Computed values

[r2SCAN molecular dynamics] surface-fluorinated monoclinic HfO2(-111) (F areal density 18.3 nm⁻²), one impact of a neutral 5 eV Cl atom, incident along the normal, aimed at a point 0.1 Å from the highest Hf atom, on a line that passes 0.54 Å from F 1.8 Å above the top and 0.10 Å from Hf at the top, slab at 0 K, depths below the host's highest atom, negative above it (remark: one trajectory, not a mean): depth of the projectile (at 104.8 fs) = -2.15 Å, depth of the projectile (at 140.8 fs) = -2.05 Å, depth of the projectile (at 249.6 fs) = -2.85 Å, depth of the projectile (at 363.6 fs) = -3.87 Å, depth of the projectile (at 441.6 fs) = -4.47 Å, depth of the projectile (at 567.6 fs) = -5.21 Å